Computed values

Crystal & Symmetry & Functional & Mean atomic volume [Å³ per atom] \\
\hline
SrRh2(SeO3)4 & P2/m & r²SCAN & 14.0 \\